Computed values

Calculations on the gas-phase reaction Nb(NtBu)(NEt2)3 → Nb(NtBu)(NHEt)(NEt2)2 + C2H4 with ωB97M-V//PBE0-D3(BJ) (remark: not checked against measurements) yield an activation enthalpy at 298 K (one step) of 268.6 kJ/mol, a Gibbs energy of activation at 298 K and 1 bar (one step) of 270 kJ/mol, a Gibbs energy of activation at 500 K and 1 bar (one step) of 270 kJ/mol and a Gibbs energy of activation at 700 K and 1 bar (one step) of 270 kJ/mol.
With r2SCAN+rVV10, we obtain for the band of the skeletal bend at Mo bonded to five C and O (mixed with the skeletal bend at C bonded to Mo and O; skeletal bend at O bonded to C and Hf; the 2nd highest in wavenumber of 3 such; 2 modes per cell) at the reacting site after the step Mo(CO)6 → Mo(CO)5* + CO on HfO2(-111) (monoclinic, hydroxylated, terminal OH 2.3/nm², bridging OH 2.3/nm²) (1.3 nm² per periodic cell) (remark: not checked against measurements; the product may have lower forms) an infrared intensity (per cell, field normal to the surface) of 14 km/mol.
With ωB97M-V//ωB97X-D3(BJ), we obtain for the SiF2Br + Br channel of gas-phase SiF2Br2 dissociation (remark: not checked against measurements) a bond dissociation energy at 0 K of 4.08 eV.
Calculations on the reaction N-AlMeCl* + NH3 → N-AlCl(NH2)* + CH4 (co-reactant's ligand exchange; following N-H* + AlMe2Cl → N-AlMeCl* + CH4; the grafted Al is bonded to one N and one NH2 of the surface) on AlN(10-10), outermost Al atoms each bonded to one NH2, outermost N atoms each bonded to one H (in-plane supercell area 0.93 nm²) with r2SCAN+rVV10 (remark: not checked against measurements) yield an adsorption energy before reaction (negative if bound) of -0.45 eV, a reaction energy (from the separated reactants to the separated products) of -1.08 eV, a reaction energy (from the separated reactants to the separated products, at the best site found) of -1.14 eV, a reaction energy (from the separated reactants to the adsorbed products, before desorption) of -1.31 eV and a desorption energy of the gaseous product of 0.23 eV.
With ωB97X-D3(BJ), we obtain for the homogeneous gas reaction in which MoCl5 and AlI3 swap ligands to yield MoCl4I and AlClI2 a Mo-I distance (new bond in the first product) of 2.54 Å, a Mo-I Mayer bond order (new bond in the first product) of 1.31 and a Hirshfeld charge on the Mo in the first product of 0.59 e.
Calculations on the hafnium-oxygen pair (Hf_{Si}–O_{N}) in beta-silicon nitride (charge -3, C1 but nearly Cs symmetry, atom: the defect's O, with 1 Si and 1 Hf as neighbours) with DFT (r2SCAN) yield a single-atom (Einstein) wavenumber (stiffest axis, with all other atoms held) of 821 cm-1, a single-atom (Einstein) wavenumber (middle axis, with all other atoms held) of 485 cm-1 and a single-atom (Einstein) wavenumber (softest axis, with all other atoms held) of 292 cm-1.
With DFT (PBEsol), we obtain for diffusion of the Al self-interstitial along the Σ7 (321)[-111] symmetric tilt grain boundary in CsCl-type NiAl (remark: not checked against measurements; the defect's lowest form includes an antisite, and might come apart) a segregation energy from the same defect in bulk NiAl (negative if bound) of -3.92 eV.
With ωB97X-D3(BJ), we obtain for HfI4 + SiH2 → Hf(SiH2I)I3 (insertion, gas phase) (remark: the bond is only partly broken in the product) a reaction entropy at 298 K and 1 bar of -140.5 J/(mol K) and a zero-point contribution to the reaction enthalpy of 14.0 kJ/mol.
Calculations on Ge on Hf's site in HfZrO4 [P21] (an ordered alloy) with DD-RSH-CAM (remark: the carriers may be the host's own; a charge may not be stable) yield a highest stable charge of 2 e.
With hybrid DFT (HSE06), we obtain for a magnesium dopant on an aluminum site (Mg_{Al}) in rhombohedral aluminum fluoride (remark: a lower state may be missing; not checked against measurements) a zero phonon line (electron capture at charge 0) of 9.31 eV, a relaxation energy (electron capture at charge 0) of 2.95 eV, a mean phonon energy (electron capture at charge 0) of 62 meV, a lower bound on the Huang Rhys factor (electron capture at charge 0) of 47.3, a classical barrier to nonradiative capture (electron capture at charge 0) of 3.42 eV and an emission peak if radiative (electron capture at charge 0) of 6.36 eV.
Calculations on silica [P3_121, No. 152] (α-quartz phase, under hydrostatic tensile stress) with DFT (r2SCAN) (remark: the structure may change to another form before the highest stress; past the peak, where the crystal may have given way) yield a strain energy (at 19% mean linear strain) of 1044.5 meV/atom.
Calculations on a Zn atom (neighbours O at 1.96, 1.98, 2.06 and 2.06 Å; nearest metal Zn at 3.08 Å; 2.13 Å from the defect) at an O vacancy (charge +2; the missing O was bonded to 1 In, 1 Ga and 2 Zn; nearest metals Zn at 1.7 Å, Zn at 2.1 Å, Ga at 2.3 Å, In at 2.7 Å and Zn at 3.1 Å) in amorphous In-Ga-Zn oxide (In:Ga:Zn = 1:1:4) with LAK ΔSCF on r2SCAN geometries (remark: not checked against measurements; a learned potential made the glass; without the cell's charged background, about 0.2 eV higher per unit of positive charge) yield a core-level Zn 2p binding-energy shift (relative to its element's mean in the defect-free film) of 0.59 eV.
Calculations on the scandium nickel carbide Sc3NiC4 [Immm, No. 71] (structure optimized with r2SCAN, axes chosen so that c > b > a) with HSE06 + Boltzmann transport with a constant mean free path (remark: the same calculation in r2SCAN missed its lab check; the mean Hall coefficient's sign depends on the scattering that is assumed; so anisotropic that a polycrystal's value can lie far from the mean) yield an apparent carrier density from the size of the mean Hall coefficient at 295 K of 0.623 ×10²² cm⁻³ and a Hall mobility at 295 K per nm of mean free path of 3.04 cm²/(V s).
Calculations on the nitrogen-vacancy pair (N_{O}–Vac_{O}) in disilicon dinitride oxide [Cmc2_1, No. 36] (charge +2, spin 1/2, about Cs symmetry, nucleus: Si with 4 N at 1.68 to 1.75 Å, 1.68 Å from the atom with the most spin, mean of 2 alike) with PBEsol on HSE06 geometries (remark: the isotropic part lacks core polarization) yield an isotropic ²⁹Si hyperfine coupling a of 26.2 MHz and an axial ²⁹Si hyperfine coupling b (A∥ = a + 2b) of -1.08 MHz.
Calculations on wurtzite AlN with Si on 12.5% of the cation sites and compensating vacancies on 4.17% of the cation sites (stress-free, one quasi-random Al40Si6N48 cell, single domain) with DFT (LDA) (remark: not checked against measurements) yield a piezoelectric constant e33 of 1.66 C/m², a piezoelectric constant e31 of -0.61 C/m², a piezoelectric constant e15 of -0.36 C/m² and a piezoelectric constant e31,f of a clamped film of -1.11 C/m².
With transition-state theory on r2SCAN+rVV10, we obtain for the reaction MoOF4 → MoOF3* + F* at a full inhibitor layer of acetylacetone (enol) (bound by Hacac → C5H7O2* + ½ H2; 3.4 per nm²), less one molecule per cell, on pristine TiN(100) (surface cell area 1.78 nm², p = 10 Pa) (remark: not checked against measurements; its electronic state is in doubt; with estimated vibrations) a log10 of the net rate per site in s⁻¹, ignoring competing reactions (250 °C) of 4.2, a log10 of the net rate per site in s⁻¹, ignoring competing reactions (400 °C) of 4.2 and a log10 of the net rate per site in s⁻¹, ignoring competing reactions (550 °C) of 4.1.
Calculations on an In atom (bonded to 5 O at 2.06 to 2.24 Å) in amorphous In-Ga-Zn oxide (In:Ga:Zn = 2:1:1) (defect-free, quenched sample 7) with r2SCAN with semicore states (remark: such values missed their lab check, which had only other elements; a learned potential made the glass) yield a quadrupole coupling C_Q of ¹¹⁵In of 160 MHz.
With DFT (r2SCAN), we obtain for the (11-20) surface of TaN [P-6m2] (WC-type structure, 16.1 Å slab, with a stepped cut in a cell of 2.88 × 10.17 Å, on one of the slab's two faces, for the N atom 0.18 Å below the outermost atom) (remark: r2SCAN probably overstates the clean faces' magnetism) a Bader charge of -1.60 e and a shortest N-Ta distance of 2.06 Å.
With RPBE, we obtain for interstitial B at the coincidence interface of C54 TiSi2(001) with Si-terminated 3C-SiC(111) (1 solute per 0.59 nm², 3:7 surface-cell coincidence, twist 10.7°, SiC strain 1.6% and 1%, axes set so that a < b < c) (remark: the same calculation in r2SCAN missed its lab check; an idealized interface, with no sites tried inside the SiC; a lower, rearranged form isn't counted) a Rice-Wang change in the work of separation per solute atom (negative if embrittling) (solute on the TiSi2 fracture surface) of -0.33 eV.
With HSE06 on r2SCAN geometries, we obtain for an O atom (bonded to 4 Ga; 3.40 Å from the defect) at an O vacancy holding one H (charge +1; as H on metal; the missing O was bonded to 3 Ga; nearest metals Ga at 1.8 Å, Ga at 2.3 Å, Ga at 2.8 Å, Ga at 3.0 Å and Ga at 3.1 Å) in amorphous In-Ga-Zn oxide (In:Ga:Zn = 1:4:1) (remark: such values missed their lab check; a learned potential made the glass) a quadrupole coupling C_Q of ¹⁷O of 3.22 MHz.
With DFT (LDA), we obtain for Zn-Ti co-doped wurtzite AlN with 8.33% Zn and 8.33% Ti on the cation sites ((0001) thin film under -1% biaxial strain, one quasirandom Al40Zn4Ti4N48 supercell) (remark: the same calculation in r2SCAN+rVV10 missed its lab check) an optical permittivity perpendicular to c of 5.02 and an optical permittivity along c of 5.51.
Calculations on a gadolinium dopant on an aluminum site (Gd_{Al}) in alpha-alumina with r2SCAN with HSE06 band edges + a polaron self-interaction correction (remark: the host's gap may be too narrow; 4f levels left out) yield a transition level above valence band (+1/0) of 1.27 eV and a transition level below conduction band (+1/0) of 6.84 eV.
With DFT (r2SCAN), we obtain for the Si vacancy on Pd/Si-terminated Fe2P-type Pd2Si(11-21) (top atoms shifted to the lowest form found in the cut's own cell) (remark: not checked against measurements; a lower path may exist; may depend on the cell's size; the crystal distorts easily, so it may depend on the cell) a magnitude of the saddle's imaginary frequency (along [11-2]) of 2.1 THz.
With r2SCAN+rVV10, we obtain for the etch step HBr(g) → Br (on 1 Ti) + H (on 1 O) (HBr splitting its H-Br bond, starting over Ti and O) on fluorinated anatase TiO2(001), with 4.7 terminal F per nm² (1.28 nm² slab cell) a zero-point correction to the adsorption energy before reaction of 0.03 eV and a zero-point correction to the reaction energy (from the separated reactants to the product) of 0.12 eV.